First-principles data

FePtPdNi(100) in I-4m2, d_slab = 3.8 Å by DFT (PBEsol) => density of states N(E) averaged over approximately E_F ± 0.2 eV 1.047 states/eV per atom, spin polarization ratio near the Fermi energy -58.81 %, largest on-site spin moment 3.214 μ_B
FeAl in Imma, neutral Al vacancy, 36-atom cell, Fe-rich by r2SCAN meta-GGA (remark: doubtful: it includes the strain energy of another functional's geometry) => ΔE_f 1.60 eV
Ba2AgO3 in Immm by HSE06 hybrid DFT => ΔE_f -1.80 eV per atom
Rh4NiZn, (100)-oriented slab, with a thickness of about 13 Å, orientation given in the ordered crystal's own axes by HSE12s => density of states N(E) averaged over approximately E_F ± 0.2 eV 0.734 states/eV per atom